{"compound": "gallium arsenide (GaAs)", "system": "Si–vacancy complex (Si_{As}–Vac_{Ga}), q = -1, S = 1/2, approximate Cs symmetry", "method": "PBEsol on HSE06 geometries", "remark": "this charge is never the stable one; not a gapped ground state in this method", "net unpaired spin on all arsenic atoms combined [electrons]": 0.80, "net unpaired spin on all gallium atoms combined [electrons]": 0.19, "net unpaired spin on all silicon atoms combined [electrons]": 0.01}